DFT results

## ordered CoAs0.5Sb0.5 (No. 8)
DFT (PBEsol) results
a: 6.302 Å
lattice parameter b: 10.96 Å
lattice parameter c: 5.102 Å
theoretical density: 8.894 g/cm3
average distance from each atom to its closest neighbor: 2.355 Å
conventional unit-cell parameter β: 90.79 deg